HfSiCSn in R3m, on the lattice of GeSiCSn by PBEsol (remark: without LO-TO splitting) -> highest-frequency Γ mode without LO–TO splitting 668 cm^-1
tetragonal strontium magnesium chromium oxide (Sr2MgCrO6) in #87 by TASK (remark: doubtful) -> mh* (harmonic average over directions) 1.445 m_0
tetragonal magnesium ditelluride (MgTe2) in #140 by PBEsol -> electronic DOS in a window of about ±0.2 eV centered on the Fermi energy 0.221 states/eV per atom
tetragonal magnesium tin zinc selenide (MgSn2ZnSe4) in #111 by EV93 -> CBM effective mass 0.32 m_0
rhombohedral Ba1 Ca2 O6 Se1 in #148, (0001) biaxial strain, ε = -2% by r2SCAN -> out-of-plane strain normal to (0001) 1.297 %
tetragonal Hf-Zr-Rh compound Hf2ZrRh in #123, ε_[110] = -0.8%, uniaxial by PET-MAD-S 1.6 (machine-learned potential) (remark: without LO-TO splitting) -> highest-frequency Γ mode without LO–TO splitting 156 cm^-1
trigonal strontium silver selenide (SrAg2Se2) in #164 by HSE06 -> formation energy from the elements -1.03 eV/atom
monoclinic Br3 Cl2 In3 Tl2 in #8 by PBEsol -> theoretical Eg 1.24 eV